Computed values

[DD-PBE0 on HSE06 geometries] Ge, hydrogen interstitial, at the measured lattice, charge 0, spin 1/2, about D3d symmetry, nucleus: Ge with 4 Ge at 2.45 Å, 6.95 Å from the atom with the most spin, mean of 6 alike (remark: this charge is never the stable one; probably depends on the cell's size; the isotropic part lacks core polarization): isotropic ⁷³Ge hyperfine constant = -5.96 MHz, uniaxial part (A∥ − A_iso)/2 of the Ge-73 hyperfine tensor = -0.04 MHz